Calculated properties

Calculations on SiSn (space group I-4m2) (at 6 GPa) with r2SCAN meta-GGA yield an atomic volume of 20 A^3/atom. Calculations on Ga<sub>5</sub>AlSb<sub>6</sub> (space group P3m1) (at 6 GPa) with r2SCAN+rVV10 (remark: doubtful) yield a conduction-band effective mass of 0.12 m_0. Calculations on Ga<sub>4</sub>PbSi (space group R3m) (-1% uniaxial strain along [0001]) with DFT (PBEsol) yield an a of 3.911 Å, a c lattice constant of 28.16 Å, a calculated density of 6.866 g/cc, a mean nearest-neighbour (NN) spacing of 2.682 Å, a minimum first-shell distance around Si of 2.578 Å and a largest Si–ligand distance in the first coordination shell of 2.667 Å. Calculations on WMoC (space group P3m1) with DFT (PBE) yield an average DOS within approximately ±0.2 eV of the Fermi level of 0.459 states/eV per atom and a mean Fermi velocity ⟨v<sub>F</sub>⟩ of 6.622 10⁵ m/s. Calculations on CrFe<sub>4</sub>B<sub>2</sub>Si (space group I4/mcm) with DFT (PBEsol) yield a calculated E<sub>g</sub> of 0.0 eV. With DFT-LDA, we obtain for TiSi<sub>4</sub>C<sub>5</sub> (space group R3m) (at 4 GPa) an atomic volume of 10 A^3/atom. With r2SCAN meta-GGA, we obtain for Ni<sub>2</sub>AlO<sub>4</sub> (space group Fd-3m) a net spin moment of 0.4 Bohr magnetons per atom. With SevenNet-l3i5 (machine-learned potential), we obtain for HfVN2 (space group Pmma) (Pmm2 order with 67% unlike pairs) a relative energy vs. P-6m2 ordering of 8.235 meV atom⁻¹.